Formula & Case & Functional & Remark & Work function of the uncoated surface [eV] \\
\hline
unmodified iridium (111) & ordered monolayer of the thiol C10H5F17S (R-SH → RS* + ½ H2, R = 1H,1H,2H,2H-perfluorodecyl), 2.24 molecules per nm², 1 per cell & optB88-vdW on rev-vdW-DF2 geometries & not checked against measurements; noisy by about 0.05 eV & 5.77 \\
unmodified copper (100) & ordered monolayer of the thiol C11H25NS (R-SH → RS* + ½ H2, R = 11-aminoundecyl), 5.26 molecules per nm², 2 per cell & r²SCAN+rVV10 on rev-vdW-DF2 geometries & not checked against measurements & 4.66 \\
unmodified tantalum (110) & ordered monolayer of the phosphonic acid C8H19O3P (R-PO(OH)2 → RPO3* + H2, R = octyl), 4.35 molecules per nm², 1 per cell & optB88-vdW on rev-vdW-DF2 geometries & not checked against measurements; noisy by about 0.05 eV & 4.99 \\